Simulation summary

| compound | space group | functional | formation energy [eV/atom] |
|---|---|---|---|
| orthorhombic Y6GaAl5 | Cmmm | r2SCAN | -0.47 |
| triclinic C34H28N6O2 | P-1 | r2SCAN+rVV10 | -0.04 |
| monoclinic Pa3Pd2Si4 | C2/m | r2SCAN | -0.71 |
| orthorhombic NaPbFeO4 | Pmc21 | r2SCAN+U | -1.48 |
| monoclinic HfZrPd3 | C2/m | r2SCAN | -0.68 |
| rhombohedral Li2MnBr6 | R-3 | r2SCAN+U+rVV10 | -1.13 |
| rhombohedral Na3Pm3HfS8 | R-3m | r2SCAN+rVV10 | -2.03 |
| monoclinic SrRhBi | P21/c | r2SCAN+rVV10 | -0.62 |
| tetragonal CoNiPdPt | I-4m2 | r2SCAN | -0.07 |
| tetragonal Pd7SnAs2 | I4/mmm | r2SCAN | -0.43 |
| orthorhombic ordered ScTe0.25Se0.75 | Pmmm | r2SCAN | -1.64 |
| Hf5Ti | Imm2 | r2SCAN | 0.03 |
| monoclinic Rb2KNpCl6 | P21/c | r2SCAN+rVV10 | -2.39 |
| Rh5InAl4 | P4/mmm | r2SCAN | -1.03 |
| Mg8RhAg2 | C2/m | r2SCAN | -0.18 |
| tetragonal Ni9Ge2S2 | I-4m2 | r2SCAN | -0.30 |
| Sc5Co2AuIn2 | P4/mbm | r2SCAN | -0.44 |
| hexagonal Er5Pt3 | P63/mcm | r2SCAN | -1.14 |
| tetragonal ScPaTi2O8 | I-4 | r2SCAN | -3.57 |
| orthorhombic RbTaWO6 | Ima2 | r2SCAN | -2.70 |
| monoclinic SrNi3Ge2 | C2/m | r2SCAN | -0.41 |
| tetragonal Mg3Ag2Al | P4/mmm | r2SCAN | -0.12 |
| orthorhombic Co3Ni13 | Amm2 | r2SCAN | 0.03 |
| monoclinic NpO2I | P21/m | r2SCAN+rVV10 | -2.59 |